## AgIn2Ga (P4/mmm)
r²SCAN results
principal component of the electric field gradient at the silver site: -0.24 ×10²¹ V/m²
asymmetry parameter η of the Ag EFG tensor: 0.00
principal component of the electric field gradient at the indium site: 0.53 ×10²¹ V/m²
asymmetry parameter η of the In EFG tensor: 0.00
In quadrupolar coupling constant CQ (absolute value): 9.92 MHz
max. NQR freq. (In): 1.65 MHz

## C10H12O4 (P2_1/c)
r2SCAN+rVV10 results
electron effective mass along [010]: 16 m_e

## RbZnAlAs2 (Cmme)
HSE results
calculated bandgap energy: 1.58 eV

## Rb3Ca2BiO6 (C2/m)
r²SCAN results
distance between the nearest bismuth and oxygen atoms: 2.16 Å
distance between the nearest calcium and oxygen atoms: 2.40 Å
distance between the nearest rubidium and oxygen atoms: 2.82 Å

## Ag5Br4F (R3m)
r2SCAN+rVV10 shifted to the HSE06 gap results
n(E ⊥ c) at 589 nm: 2.08
refractive index along the c axis at 589 nm: 2.10

## AgCO2 (P21/c)
r2SCAN shifted to the HSE06 gap results
refractive index at 589 nm for light polarized at 18° to a: 1.81
refractive index along the b axis at 589 nm: 1.99
index of refraction at 589 nm for light polarized 32° from the c-axis: 2.11

## FeSe4O10 (Pnc2)
r2SCAN+U results
volume: 14.1 Å³ per atom

## Ba2InGa2As4 (C2/m)
r2SCAN+rVV10 results
elastic stiffness C44: 24.9 GPa
elastic stiffness C55: 26.2 GPa
elastic stiffness C66: 26.1 GPa
elastic stiffness C15: -0.4 GPa
elastic stiffness C25: 4.9 GPa
elastic stiffness C35: 3.2 GPa

## TiTa3Ru4 (Pmmm)
r²SCAN results
volume: 15.4 Å³ per atom

## PdPtCu4 (Cmcm)
r²SCAN results
average imaginary part of the interband relative permittivity (800–2500 nm): 36

## Y6P5 (C2/m)
r²SCAN results
Y 4d PDOS per atom integrated over occupied states: 2.0
P 3p PDOS per atom integrated over occupied states: 4.0
phosphorus 3p band centre (filled states only, Fermi level at zero): -2.86 eV

## Ba4CaCu2Fe4F28 (C2)
r2SCAN+U results
Cu quadrupolar coupling constant CQ (absolute value): 72.9 MHz
max. NQR freq. (Cu): 37.5 MHz